HSE06 predicts that trigonal SrMn2Cl6 (strontium manganese chloride) (space group P-31m) has a calculated E_g^dir of 5.26 eV.
r²SCAN predicts that Mg3TiTa3N8 (space group R-3m) has a mean Bader atomic volume of magnesium of 4.8 Å³, a mean Bader atomic volume of titanium of 7.0 Å³, a mean Bader atomic volume of tantalum of 9.8 Å³ and a mean Bader atomic volume of nitrogen of 14.1 Å³.
r2SCAN+U gives monoclinic molybdenum ferrite (space group C2/m) a minimum Fe–O interatomic distance of 1.87 Å and a minimum Mo–O interatomic distance of 2.11 Å.
r²SCAN gives tetragonal La8Sn5P (lanthanum tin phosphide) (space group I-4) an atomic volume of 33 Å3/atom.